orthorhombic Co₂Ga₃HgNi₂ (space group Fmmm)
functional: r²SCAN+rVV10
DOS within ~0.4 eV of EF: 0.455 states/eV per atom
degree of spin polarisation around EF: -15.52 %
largest on-site spin moment: 1.298 Bohr magnetons

monoclinic As₃Be₂PPb₂ (space group C2)
functional: DFT (PBEsol)
DOS within ~0.4 eV of EF: 0.095 states/eV per atom

orthorhombic AuBi₃Cu₂Mg₆ (space group Immm)
functional: BEEF-vdW
remark: doubtful
DOS within ~0.4 eV of EF: 0.392 states/eV per atom

monoclinic B₄Pd₇Pt (space group Cm)
functional: DFT-LDA
DOS within ~0.4 eV of EF: 0.274 states/eV per atom

orthorhombic AgGe₃Sr (space group Fmm2)
functional: r2SCAN meta-GGA
DOS within ~0.4 eV of EF: 0.261 states/eV per atom

orthorhombic FeSi₂ (space group Fmmm)
functional: r2SCAN meta-GGA
DOS within ~0.4 eV of EF: 0.250 states/eV per atom
ω_max(Γ) of the simulation cell: 426.7 1/cm
largest on-site spin moment: 1.449 Bohr magnetons

Hf3InN (space group Cmcm)
functional: HSE06 hybrid DFT
DOS within ~0.4 eV of EF: 0.370 states/eV per atom

orthorhombic Ag₂Ba₂O₃S (space group Fmmm)
functional: r2SCAN meta-GGA
DOS within ~0.4 eV of EF: 0.272 states/eV per atom
ω_max(Γ) of the simulation cell: 530.4 1/cm

orthorhombic AlInMn (space group Imma)
functional: AM05
remark: not the ground state
DOS within ~0.4 eV of EF: 0.696 states/eV per atom
degree of spin polarisation around EF: -29.05 %
largest on-site spin moment: 2.205 Bohr magnetons

orthorhombic Co₆Cu₃Nb₂Ta (space group Immm)
functional: DFT (PBEsol)
DOS within ~0.4 eV of EF: 0.576 states/eV per atom
Voigt–Reuss–Hill shear modulus: 58.99 GPa
E_VRH: 163.4 GPa
ω_max(Γ) of the simulation cell: 266.5 1/cm
enthalpy of mixing ΔH_mix from the Fm-3m end members NbCo₂Cu and TaCo₂Cu: 0.074 meV per atom
ν (Hill average): 0.385

trigonal CdMnO₃Zn (space group P-3m1), at the lattice parameters of MgCdZnO₃
functional: DFT (PBEsol)
DOS within ~0.4 eV of EF: 0.257 states/eV per atom
degree of spin polarisation around EF: 89.70 %
largest on-site spin moment: 4.199 Bohr magnetons

CoGe2 (space group Cmce), +1.5% biaxial strain in the (001) plane, other dimensions held
functional: OFR2
DOS within ~0.4 eV of EF: 0.469 states/eV per atom

V3Te4 (space group P63/m)
functional: HSE06 hybrid DFT
DOS within ~0.4 eV of EF: 0.264 states/eV per atom

rhombohedral Co₃Ta₂V (space group R-3m)
functional: r²SCAN-L
DOS within ~0.4 eV of EF: 1.081 states/eV per atom

tetragonal Fe₆Sc₂Ta₃Ti (space group I4mm)
functional: r2SCAN meta-GGA
DOS within ~0.4 eV of EF: 0.506 states/eV per atom
degree of spin polarisation around EF: 42.92 %
ω_max(Γ) of the simulation cell: 317.7 1/cm
largest on-site spin moment: 1.188 Bohr magnetons
enthalpy of mixing ΔH_mix from the P4/mmm end members ScTi₂Fe₃ and ScTa₂Fe₃: -7.645 meV per atom

monoclinic Cu₁₀InSn (space group C2/m)
functional: r2SCAN meta-GGA
DOS within ~0.4 eV of EF: 0.271 states/eV per atom

monoclinic Al₂RhRu₂Ti (space group P2/m)
functional: DFT (PBEsol)
DOS within ~0.4 eV of EF: 0.453 states/eV per atom

Nb4TeSe (space group Imma)
functional: SCAN+rVV10
DOS within ~0.4 eV of EF: 0.572 states/eV per atom
enthalpy of mixing ΔH_mix from the P4/nmm end members Nb₂Se and Nb₂Te: 1.943 meV per atom

orthorhombic As₄Ba₂Co₃Ir (space group C222)
functional: r2SCAN meta-GGA
DOS within ~0.4 eV of EF: 0.575 states/eV per atom
degree of spin polarisation around EF: 18.29 %
ω_max(Γ) of the simulation cell: 285.3 1/cm
largest on-site spin moment: 0.872 Bohr magnetons

orthorhombic B₄NbTi (space group Pmmm), m/n superlattice, m = 1, n = 1
functional: DFT (PBEsol)
DOS within ~0.4 eV of EF: 0.245 states/eV per atom
Drude plasma energy ħω_p averaged over directions: 6.657 eV
mean ρ0 × λ over crystal directions: 8.739 10⁻¹⁶ Ω m²

monoclinic AgBaPd₂Sr (space group C2)
functional: r2SCAN meta-GGA
DOS within ~0.4 eV of EF: 0.367 states/eV per atom
ω_max(Γ) of the simulation cell: 145.9 1/cm
enthalpy of mixing ΔH_mix from the Immm end members Sr₂Pd₂Ag and Ba₂Pd₂Ag: 6.087 meV per atom

A15 Ta3Si (space group Pm-3n)
functional: DFT (PBEsol)
DOS within ~0.4 eV of EF: 0.921 states/eV per atom
ω_max(Γ) of the simulation cell: 263.8 1/cm

TiW3S6Te2 (space group P3m1)
functional: DFT-LDA
DOS within ~0.4 eV of EF: 0.174 states/eV per atom

monoclinic Bi₃La₃Se₂TeY₃ (space group Cm)
functional: DFT (PBEsol)
DOS within ~0.4 eV of EF: 0.463 states/eV per atom
Voigt–Reuss–Hill shear modulus: 33.79 GPa
E_VRH: 86.27 GPa
ω_max(Γ) of the simulation cell: 170.1 1/cm
enthalpy of mixing ΔH_mix from the R3m end members LaYBiTe and LaYBiSe: 7.096 meV per atom
ν (Hill average): 0.276

monoclinic Ge₄PbSi (space group Cc)
functional: DFT (PBEsol)
DOS within ~0.4 eV of EF: 0.074 states/eV per atom
Voigt–Reuss–Hill shear modulus: 36.83 GPa
E_VRH: 91.70 GPa
ω_max(Γ) of the simulation cell: 370.2 1/cm
enthalpy of mixing ΔH_mix from the Imm2 end members PbGe₂ and SiGe₂: 16.59 meV per atom
ν (Hill average): 0.245

monoclinic S₂Se₂Te₂Zr₃ (space group Cm)
functional: r2SCAN meta-GGA
DOS within ~0.4 eV of EF: 0.191 states/eV per atom

rhombohedral AgPdPt₃Sr (space group R3m)
functional: r2SCAN meta-GGA
DOS within ~0.4 eV of EF: 0.540 states/eV per atom
ω_max(Γ) of the simulation cell: 237.1 1/cm
enthalpy of mixing ΔH_mix from the F-43m end members SrPd₄Ag and SrPt₄Ag: -4.373 meV per atom

orthorhombic OsRe (space group Pmma)
functional: DFT-LDA
DOS within ~0.4 eV of EF: 0.646 states/eV per atom
ΔH_mix from the P63/mmc end members Re and Os: -95.73 meV per atom

TiCrSn2O8 (space group Immm)
functional: DFT (PBEsol)
DOS within ~0.4 eV of EF: 0.233 states/eV per atom
degree of spin polarisation around EF: 99.95 %
Voigt–Reuss–Hill shear modulus: 98.13 GPa
E_VRH: 255.6 GPa
ω_max(Γ) of the simulation cell: 769.6 1/cm
largest on-site spin moment: 1.774 Bohr magnetons

CaMgRh2O2 (space group Fmmm)
functional: AM05
DOS within ~0.4 eV of EF: 0.694 states/eV per atom

L11 CuNi (space group R-3m)
functional: DFT-LDA
remark: doubtful
DOS within ~0.4 eV of EF: 1.178 states/eV per atom
degree of spin polarisation around EF: -7.32 %
largest on-site spin moment: 0.085 Bohr magnetons

trigonal Hf₂Pt₉Ti (space group P-3m1), biaxially strained by -1.5% in the (0001) plane
functional: DFT (PBEsol)
DOS within ~0.4 eV of EF: 0.442 states/eV per atom
strain energy Es: 11.76 meV per atom
average in-plane stress (tensile positive): -8.392 GPa